DFT results

Sn3TiSr (P6_3/mmc), vanadium incorporated on the titanium sublattice, substituted fraction x = 1/6 by r²SCAN => a 6.941 Å, c-axis lattice parameter 6.293 Å, average bond length at the dopant site (8 nearest neighbors) 2.834 Å, ΔV/V (per-atom volumes) -0.952 %
Sc4O (C2/c), molybdenum incorporated on the scandium sublattice (14-fold site), substituted fraction x = 1/24 by r2SCAN+rVV10 => density of states within about 0.4 eV of the Fermi energy 0.739 states/eV per atom, electron spin polarization in an energy window around EF -25.22 %, total spin magnetic moment of the cell 12.24 μB, max. atomic spin moment ms 0.509 μB
(010) YCaO2Cl surface (C2/m), 7.9-Å-thick slab by HISS => VBM depth below vacuum 6.72 eV
(100) ordered PbS0.4Se0.6 surface (Immm), 8.5-Å-thick slab by r²SCAN => VBM depth below vacuum 4.89 eV
GaCo5BC (Imm2) by r²SCAN (remark: doubtful) => atomic volume 9.7 A^3/atom
Ni3Pt4CoSi4 (Pm), neutral vacancy on the platinum sublattice (12-fold site), 24-atom supercell by r²SCAN => density of states within about 0.4 eV of the Fermi energy 0.301 states/eV per atom
SnGeSe3 (P2_1/c), 2D form, number of layers: 2 by LDA => calculated Eg (direct) 0.960 eV
FeRaTeO6 (P312), neutral iron self-interstitial, 27-atom supercell by SOGGA11 (remark: doubtful) => calculated max. energy gap near EF 0.263 eV
GeBi2Te4 (R-3m), phosphorus incorporated on the tellurium sublattice (3-fold site), substituted fraction x = 1/16 by r2SCAN+rVV10+SOC (remark: doubtful: it includes the strain energy of another functional's geometry) => substitution energy E_sub 1.09 eV
Ta4Mn6NiAu (P-3m1) by AM05 => density of states within about 0.4 eV of the Fermi energy 1.006 states/eV per atom
CsVI3 (P63/mmc), (10-10) surface, 6.9 Å film by r2SCAN+D3(BJ)-ATM (remark: not the ground state) => max. atomic spin moment ms 2.785 μB
(010) AuPtCa2 surface (Amm2), 3.9-Å-thick slab by MVS (remark: doubtful) => density of states within about 0.2 eV of the Fermi energy 0.502 states/eV per atom
Cu5Pt2Rh (I4/mmm) by r2SCAN+rVV10 => density of states within about 0.4 eV of the Fermi energy 0.777 states/eV per atom
CdHg3ZnSe5 (Imm2), Bi substituting for Se (site 4 of 5), 1 in 15 by r²SCAN => a 4.284 Å, b-axis lattice constant 4.251 Å, c-axis lattice parameter 31.16 Å, average bond length at the dopant site (4 nearest neighbors) 2.820 Å, ΔV/V (per-atom volumes) 1.635 %
ordered LaNi2In0.5Ga1.5 (P-4m2), neutral gallium-on-lanthanum antisite, 30-atom supercell by GGA-PBEsol => density of states within about 0.4 eV of the Fermi energy 0.701 states/eV per atom
IrSr3LiO6 (R-3c), lanthanum incorporated on the strontium sublattice, substituted fraction x = 1/12 by vdW-DF => density of states within about 0.4 eV of the Fermi energy 0.395 states/eV per atom, electron spin polarization in an energy window around EF -51.16 %, total spin magnetic moment of the cell 6.958 μB, max. atomic spin moment ms 0.939 μB
Sc4Rh2CoZn (R-3m), Ir substituting for Rh, 1 in 8 by HSE12s => density of states within about 0.4 eV of the Fermi energy 0.407 states/eV per atom
Ba2MgAu (P4/mmm), (110) surface, 11.4 Å film by r2SCAN+SOC => density of states within about 0.2 eV of the Fermi energy 0.944 states/eV per atom
(100) AlZn2NO2 surface (Cmc2_1), 4.7-Å-thick slab by GW (G0W0 from PBEsol) => calculated band gap 4.51 eV
NaLiY2F8 (Cmcm) by DD-PBE0 => calculated max. energy gap near EF 12.75 eV, calculated gap between the highest occupied and lowest unoccupied levels 12.75 eV
In2Pd9La (P4/mmm), cadmium incorporated on the indium sublattice, substituted fraction x = 1/4 by r²SCAN => a 4.105 Å, c-axis lattice parameter 12.01 Å, average bond length at the dopant site (12 nearest neighbors) 2.850 Å, ΔV/V (per-atom volumes) -0.062 %
Al3Ru2 (I4/mmm), gallium incorporated on the ruthenium sublattice, substituted fraction x = 1/18 by r²SCAN => a 3.082 Å, c-axis lattice parameter 14.33 Å, average bond length at the dopant site (14 nearest neighbors) 2.825 Å, ΔV/V (per-atom volumes) 0.694 %
In3MgCa4 (R-3m), germanium incorporated on the indium sublattice (14-fold site), substituted fraction x = 1/12 by r²SCAN => substitution energy E_sub 0.00 eV
(11-20) Co2CdF6 surface (P-31m), 10.3-Å-thick slab by GGA-PBEsol => surface energy γ 0.54 J m-2